Simulation summary

Compound, Symmetry, System, Functional, Remark, Result
intermetallic Nb3W2Mo2, R-3m, -, optB86b-vdW, -, density of states within about 0.2 eV of the Fermi level 0.539 states/eV per atom
intermetallic VPd5, Cmmm, -, r²SCAN, -, density of states within about 0.2 eV of the Fermi level 0.975 states/eV per atom; spin polarisation near the Fermi level 49.23 %; largest spin moment on one atom 1.646 μB
ordered Hf0.5Zr0.5TiP, I4mm, -, WC, -, density of states within about 0.2 eV of the Fermi level 0.504 states/eV per atom
intermetallic CoNi3Pt2, P3m1, -, LAK, -, density of states within about 0.2 eV of the Fermi level 0.775 states/eV per atom; spin polarisation near the Fermi level -61.22 %; largest spin moment on one atom 1.983 μB
intermetallic Cu2Au2Ag, C2/c, "(001) biaxial strain, ε = +1.5%", r2SCAN+SOC, -, density of states within about 0.2 eV of the Fermi level 0.278 states/eV per atom
NbCo2Pt, Fm-3m, -, r²SCAN, -, density of states within about 0.2 eV of the Fermi level 0.862 states/eV per atom; mean Fermi velocity 3.631 10⁵ m/s; spin polarisation near the Fermi level -19.45 %; largest spin moment on one atom 1.844 μB
ordered W0.75Mo0.25, Ama2, -, optB88-vdW, doubtful, density of states within about 0.2 eV of the Fermi level 0.380 states/eV per atom
zinc nitride, P-3m1, -, LDA+SOC, -, density of states within about 0.2 eV of the Fermi level 0.035 states/eV per atom
intermetallic W7Ir, C2/m, -, AM05, -, density of states within about 0.2 eV of the Fermi level 0.727 states/eV per atom
intermetallic LaPb2, I4_1/amd, -, LDA, -, density of states within about 0.2 eV of the Fermi level 0.477 states/eV per atom
intermetallic Ir3Pt, P4/mmm, -, HSE06, -, density of states within about 0.2 eV of the Fermi level 0.740 states/eV per atom; mean Fermi velocity 6.657 10⁵ m/s
Sc3Ru2Si, P4/mmm, on the lattice of Sc3Ru2Ga, LDA, -, density of states within about 0.2 eV of the Fermi level 0.427 states/eV per atom